Calculated properties

According to r²SCAN+rVV10, C substituting for N (site 2 of 4) in Ta2WMo3N4 in P4mm (1 in 16) has a substitution energy E_sub of 1.2 eV.
At the GGA-PBEsol level, a sodium atom occupying a lanthanum lattice site (Na_La) in t-VLaO4 (1 in 6) shows a cell spin magnetic moment of 2 μ_B and a maximum local spin moment of 0.124 μ_B.